Simulation summary

Li$_{4}$Fe$_{3}$CoO$_{8}$ (R$\bar{3}$m, rhombohedral), +0.5% uniaxial strain along [0001] / PBEsol / volume: 8.7 Å³/atom
SrLaFe$_{2}$O$_{6}$ (P4/mmm, tetragonal), +1% uniaxial strain along [001] / PBEsol / volume: 11.1 Å³/atom